DFT results

formula	symmetry	functional	E_form [eV atom⁻¹]	measured
Mn₄AlSnGe	P1	r2SCAN	-0.11	-
Ca₉Sn₃O₂	P3̄m1	r2SCAN	-1.44	-
LiIn₂Si₂N₅	Cmc2₁	r2SCAN	-0.78	-
ordered CsGe₀.₅Si₀.₅	P4̄2c	r2SCAN	-0.24	-
NiGe₃	P1̄	r2SCAN	-0.06	-
Fe₆GaAl₅	Cmmm	r2SCAN	-0.23	-
alpha-sodium ferrite	R3̄m	r2SCAN+U+rVV10	-1.80	formation enthalpy -698 kJ/mol, or -1.81 eV/atom (trigonal, 298 K)
SiAs₂Te₄	R3̄m	optB86b-vdW	0.04	-